First-principles data

* a shorted capacitor of polar (Pca21) Hf0.5Zr0.5O2 (111) between Ru(0001) electrodes, 6 cation planes thick, ordered alloy, hcp Ru strained to fit the film, abrupt single-domain model, polarization counted from cubic fluorite, with Ge in place of all the outermost cations at its top interface, polarized toward the top interface, at the interface that the polarization points away from: r2SCAN+rVV10 (remark: not checked against measurements; the film became distorted at an interface) area-normalised count of contacts from film hafnium to electrode ruthenium 15.5 per nm², length of the shortest contact between hafnium in the film and ruthenium in the electrode 2.99 Å, average Hf–Ru contact length (Hf in the film, Ru in the electrode) 3.43 Å